Calculated properties

DFT-HSE06 predicts that vanadium at the gallium position in gallium monoarsenide (charge -1, spin 3/2, about C3v symmetry, nucleus: As with 3 Ga at 2.42 Å and 1 V at 2.50 Å, 2.5 Å from the atom with the most spin) (remark: the isotropic part lacks core polarization; in a test radical the isotropic part was over 25% off the all-electron value) has a principal ⁷⁵As hyperfine value (smallest in size) of -22.1 MHz, a principal ⁷⁵As hyperfine value (middle in size) of -22.1 MHz and a principal ⁷⁵As hyperfine value (largest in size) of -32.5 MHz.